1. amorphous InGaZnO4 of low density (5.24 g/cm³), Zn atom (bonded to 4 O; 2.74 Å from the defect) at an O vacancy holding two H (charge 0; as two H on metals; the missing O was bonded to 1 In, 1 Ga and 1 Zn; nearest metals Ga at 1.7 Å, Zn at 1.8 Å, In at 2.7 Å, Zn at 2.8 Å and In at 3.5 Å): LAK on r2SCAN geometries (remark: such values missed their lab check; a learned potential made the glass) ⁶⁷Zn quadrupole coupling constant (C_Q) 30.8 MHz
2. hydroxylated α-Al2O3(0001), with 15.3 bridging OH per nm², reaction O-H* + SiH3(NiPr2) → O-SiH3* + HNiPr2 (first ligand exchange), 1.37 nm² cell: transition-state theory on HSE06-D3(BJ)//r2SCAN+rVV10 (remark: r2SCAN+rVV10 missed its lab check on barriers) base-10 logarithm of the rate constant (s⁻¹) at 100 °C, with the adsorbed state as the initial state 0.3, base-10 logarithm of the rate constant (s⁻¹) at 200 °C, with the adsorbed state as the initial state 2.7, base-10 logarithm of the rate constant (s⁻¹) at 300 °C, with the adsorbed state as the initial state 4.4, base-10 logarithm of the rate constant (s⁻¹) at 400 °C, with the adsorbed state as the initial state 5.5
3. monoclinic HfO2 [P21/c], C on O's site next to Si on Hf's site, charge +4, at a 3-fold site of O, C1 symmetry, local vibrational mode: the 3rd highest of 3: PBEsol at r2SCAN's lattice (remark: its lab check passed, but had no case like this; may lie within the host's longitudinal optical band) wave number within the harmonic approximation 840 cm-1
4. dissociative electron attachment to gas-phase CaF2 yielding CaF⁻ + F: ωB97M-V//ωB97X-D3(BJ) (remark: not checked against measurements) reaction threshold energy from thermochemistry at 0 K 5.05 eV
5. CsCl-type IrAl(110) with one adsorbed Al atom per cell, 101 Å² surface cell: r2SCAN + Boltzmann transport (remark: this method missed its lab check on pure metals; a wider cell would probably scatter more) 1 − p, with p the Fuchs specularity parameter (0 for specular reflection) 0.300, resistivity increase due to surface scattering times film thickness, per surface, for thick films, averaged over the direction of current flow 13.04 μΩ cm nm, surface-scattering contribution to the resistivity–thickness product per surface, thick-film limit, current along [001] 7.18 μΩ cm nm, surface-scattering contribution to the resistivity–thickness product per surface, thick-film limit, current along [1-10] 18.72 μΩ cm nm, diffuse surface scattering cross section per defect 5.3 Å², resistivity-thickness product increment from surface defects, per unit areal density (1 nm⁻²), referenced to the clean surface 2.28 μΩ cm nm
6. B-precovered Mo(321) (23.4 B per nm²) with adsorbed BCl2, 1.11 nm² of surface per periodic cell: r2SCAN+rVV10//rev-vdW-DF2 (remark: the same calculation in rev-vdW-DF2 missed its lab check on clean surfaces; the layer has a lower arrangement that the search missed) formation energy w.r.t. HCl(g) + BH3(g) + H2(g) -2.92 eV
7. gas-phase reaction NiCp2 + H2 → NiCpH + CpH: ωB97M(2)//PBE0-D3(BJ) (remark: not checked against measurements; oxidative addition wasn't searched) enthalpy of activation, ΔH‡, at T = 298 K for a single step, with separated reactants as the zero of enthalpy 189.9 kJ/mol
8. *CH3N(CH3)CH2CHN(CH2)CH3 → *CH3N(CH3)CH2CN(CH2)CH3 + *H on NiSi2(111) (Si-terminated): rev-vdW-DF2 (remark: not checked against measurements) reaction energy relative to isolated adsorbed species, without coadsorbate interactions -0.21 eV
9. amorphous GaZnO_x (Ga/Zn = 1/2), O atom (bonded to 1 Ga and 3 Zn; 3.40 Å from the defect) at interstitial H (charge -1; as a hydroxyl; nearest metals Zn at 2.3 Å, Zn at 2.4 Å, Ga at 2.6 Å, Ga at 2.6 Å and Ga at 2.9 Å): r2SCAN meta-GGA (remark: such values missed their lab check; a learned potential made the glass; metals trap two of the electrons, and in HSE06 such forms are almost never as stable as charge +1) C_Q(¹⁷O) 2.02 MHz, quadrupolar asymmetry 0.09
10. wurtzite ZnO doped with 8.33% Be on the cation sites, (0001) epitaxial film, 0% biaxial strain, alloy modeled by one Zn44Be4O48 SQS: r2SCAN meta-GGA (remark: not checked against measurements) c-axis longitudinal speed of sound under open-circuit conditions 6.66 km/s
11. surface reaction SiN(CH3)2* → N(CH3)2* + Si* on the Si-terminated TaSi2(10-12) surface: r2SCAN+rVV10//rev-vdW-DF2 (remark: not checked against measurements) reaction energy relative to isolated adsorbed species, without coadsorbate interactions -0.21 eV
12. Ge, substitutional N atom (N_Ge), M_tot = 1 μ_B at q = 0, M_tot = 0 μ_B at q = -1, metastable state at q = 0: DD-r2SCAN (remark: from an extrapolated curve; such barriers missed their lab check, and real ones can be far lower) classical barrier to hole trapping by the defect in charge state -1, from configuration-coordinate curves 0.00 eV, Marcus-theory energy barrier to hole capture, initial charge -1 0.00 eV
13. gaseous RhO(acac)(CO), acac: acetylacetonate: ωB97M-V//ωB97X-D3(BJ) ground-state spin multiplicity 3
14. the gas-phase dissociation GaCl2Br → GaCl2 + Br: PBE0-D3(BJ)//ωB97X-D3(BJ) (remark: not checked against measurements) BDE at 0 K 3.51 eV
15. gaseous HfHCl⁻, doublet, anion of: chlorohydridohafnium: ωB97X-D3(BJ) ω_harm (mode 1 of 3, numbered by increasing wavenumber) 40 cm-1, ω_harm (mode 2 of 3, numbered by increasing wavenumber) 300 cm-1, ω_harm (mode 3 of 3, numbered by increasing wavenumber) 1410 cm-1
16. (111)-oriented ZrC surface [Fm-3m, no. 225], 16.3 Å slab cleaved between layers 1.36 Å apart to expose Zr and C on opposite faces, positions optimized in the 1×1 cell, uppermost zirconium atom of the zirconium face: r2SCAN meta-GGA (remark: may depend on the slab's thickness; r2SCAN probably overstates the clean faces' magnetism) out-of-plane displacement Δz from the bulk site (positive outward) -0.13 angstrom, lateral atomic relaxation from the bulk-truncated position 0.00 angstrom, QTAIM atomic charge 1.26 e, shortest zirconium-carbon distance 2.243 angstrom, magnetic moment on the atom 0.44 μB
17. TiCl4 adsorbed on W(110)-(2×1)-O with 0.5 ML O in threefold hollows, adsorbed without dissociation, 0.88/nm²: r2SCAN+rVV10 (remark: partly dissociated, with a bond stretched by over 18%; at best metastable, as a reacted form is lower in r2SCAN+rVV10) Bader net charge on the adsorbed molecule or its fragments -0.15 e, Φ(with adsorbate) − Φ(without adsorbate) 0.30 eV
18. 3C-SiC (space group F-43m) doped with 1.8×10²¹ cm⁻³ B occupying 3.7% of the C sites, periodic dopants in charge state q = 0, undoped lattice parameters from r2SCAN, w/o SOC: TASK on r2SCAN geometries (remark: not checked against measurements; its carriers are neither clearly free nor bound) shift of the conduction band minimum on doping, referenced to the host atomic cores 0.082 eV, band-unfolding weight of the CBM state 99 %, B contribution to the conduction band minimum 1.4 %, minority-spin CBM minus majority-spin CBM 0.007 eV
19. O2 adsorbed on Al/Rh-terminated RhAl(110): RPBE//rev-vdW-DF2 (remark: the same calculation in rev-vdW-DF2 missed its lab check; some starts fell apart, so it may be short-lived) E_ads (negative if bound) -0.70 eV, formation energy with H2O(g) and H2(g) as reference states 4.02 eV
20. a-In–Ga–Zn–O with cation ratio In:Ga:Zn = 1:1:4, Zn atom (neighbours O at 1.90, 1.93 and 2.01 Å; nearest metal Zn at 2.75 Å; 1.76 Å from the defect) at an O vacancy (charge +1; the missing O was bonded to 1 In and 2 Zn; nearest metals Zn at 1.8 Å, In at 1.9 Å, Zn at 1.9 Å, Zn at 2.9 Å and In at 3.0 Å): LAK on r2SCAN geometries (remark: not checked against measurements; a learned potential made the glass; the isotropic part lacks core polarization; this form is never the stable one in HSE06) ⁶⁷Zn Fermi contact coupling constant 77.0 MHz, ⁶⁷Zn HFC tensor principal value of least magnitude 67.0 MHz, ⁶⁷Zn hyperfine coupling Ayy (intermediate-magnitude principal value) 69.0 MHz, zinc-67 principal hyperfine parameter A of largest magnitude 95.0 MHz
21. pre-reaction complex of the gas-phase protolysis ScCl3 + (CH3)3CNH2 → Sc((CH3)3CNH)Cl2 + HCl, spin multiplicity 1: ωB97X-D3(BJ) interatomic distance R(Sc-Cl) for the bond cleaved during the reaction 2.30 angstrom, Mayer bond order of the reaction's scissile Sc–Cl bond 1.03, interatomic distance R(H-N) for the bond cleaved during the reaction 1.02 angstrom, Mayer bond order of the reaction's scissile H–N bond 0.95, Sc–N distance (bond formed in the reaction) 2.24 angstrom, MBO(Sc–N) for the bond formed during the reaction 0.43
22. the reaction IrH(PF3)4* + H* → Ir(PF3)4* + H2* on Si-terminated IrSi(011) (axes b < a < c): r2SCAN+rVV10//rev-vdW-DF2 (remark: the same calculation in rev-vdW-DF2 missed its lab check) reaction barrier referenced to the separately adsorbed reactants 1.02 eV
23. formation of [MoCl5(H2O)]⁻ from [MoCl4(H2O)2] and Cl⁻ in water with release of H2O: PBE0-D3(BJ)/SMD//B3LYP-D4 with 12 explicit outer waters (remark: the same calculation in ωB97M-V/SMD missed its lab check; the method's mean absolute error on like measurements is 2.2 log units) log10 of the stability constant at 25 °C -3.1
24. Si, interstitial C adjacent to a substitutional Bi atom (C_i–Bi_Si), charge +1, atom: Bi with 4 Si at 2.64 to 2.76 Å, part of the defect: r2SCAN ΔSCF (remark: such values missed their lab check, which had only other elements; one k-point can split like atoms by about 0.3 eV; the frozen core may make Bi's shifts too large) Bi 4f core-level shift with respect to Bi_Si in the +1 charge state -0.08 eV, initial-state component of the Bi 4f XPS chemical shift, referenced to bismuth substituting for silicon in the +1 charge state -0.03 eV, final-state component of the Bi 4f CLS (vs. Bi_Si with q = +1) -0.05 eV